DFT results

GdZn2Al2 (I4/mmm) / PBEsol+U+SOC / DOS near E$_{F}$ (about ±0.2 eV): 0.262 states/eV per atom / maximum spin magnetic moment on a single atom: 6.890 μ_B / maximum absolute m$_{orb}$ over all atomic sites: 0.002 μ_B
monoclinic Co$_{3}$RhRu$_{2}$Ta$_{2}$ (No. 12) / DFT-PBEsol / DOS near E$_{F}$ (about ±0.2 eV): 0.995 states/eV per atom / Voigt–Reuss–Hill shear modulus: 141.1 GPa / E$_{Hill}$: 363.2 GPa / ν$_{VRH}$: 0.287 / polycrystalline longitudinal sound velocity: 5.936 km s⁻¹ / aggregate shear-wave velocity V$_{S}$: 3.246 km s⁻¹
rhombohedral GaOSn$_{2}$ (No. 160) / HISS / DOS near E$_{F}$ (about ±0.2 eV): 0.341 states/eV per atom / Fermi-surface average of v$_{F}$: 9.342 10⁵ m/s
cubic AlCo$_{2}$Sc (No. 225) / r2SCAN+SOC / DOS near E$_{F}$ (about ±0.2 eV): 0.128 states/eV per atom